First-principles data

MgCdS$_{2}$ (No. 156) was studied in DFT-HSE06, where its computed least direct gap equals 3.02 eV, its density equals 3.46 g/cm³ and its energy above competing phases equals 12 meV/atom.